Simulation summary

When hydrogen replacing selenium (H_Se) in MgZn7Se8 (F-43m) (ordered alloy, 16e site, first shell of 3 Zn and 1 Mg atoms, mean neighbour distance 2.47 Å) is calculated with DD-RSH-CAM, the minimum H–Zn interatomic distance in charge state +1 is 1.75 Å, the displacement of H from the lattice site in charge state +1 is 0.68 Å, the minimum H–Zn interatomic distance in charge state -1 is 1.63 Å and the displacement of H from the lattice site in charge state -1 is 1.31 Å.

When hydrogen replacing sulfur (H_S) in Zn4SeS3 (P-43m) (alloy with an ordered atomic arrangement) is calculated with DD-RSH-CAM, the minimum H–Zn interatomic distance in charge state +1 is 1.76 Å, the displacement of H from the lattice site in charge state +1 is 0.81 Å, the minimum H–Zn interatomic distance in charge state -1 is 1.69 Å and the displacement of H from the lattice site in charge state -1 is 1.22 Å.